## HfZrZn12In2 in I4/mmm
hybrid DFT (HSE06) results
calculated band gap: 0.00 eV

## CdSe in I-43m, on the lattice of HgSe
DFT (LDA) results
calculated band gap: 0.83 eV
experimental value: unstrained CdSe (P63mc): band gap = 1.74 eV (300 K)

## C18H10F3NO6S4 in P-1, at 3 GPa
M06-HF results
calculated band gap: 6.60 eV

## CuGaOS in P21/c
WC results
calculated band gap: 0.27 eV

## CS2 in Cmce, at 0.5 GPa
HSE06+D3 results
calculated band gap: 4.02 eV

## C28H26Ge2 in P-1
HSE06+D3 results
remark: doubtful: the k-points may have missed a band edge, or a crossing of bands
calculated band gap: 1.60 eV

## InSbSSe2 in P3m1, +1% uniaxial strain along [11-20]
M05-2X results
calculated band gap: 2.80 eV

## VO2 in C2/m
HISS results
remark: doubtful
calculated band gap: 1.75 eV
experimental value: VO2 (phase not stated): band gap = 0.67 eV (semiconducting state, below transition)

## Pt2HfGe2 in I4/mmm
MS0 results
calculated band gap: 0.00 eV

## Fe3In in Pm-3n
DFT-PBEsol results
calculated band gap: 0.00 eV

## ErTlS2 in R-3m
HISS results
remark: doubtful
calculated band gap: 2.10 eV

## Ni7Pt in P4/mmm, on the lattice of Fe7Pt
DFT-PBEsol results
calculated band gap: 0.00 eV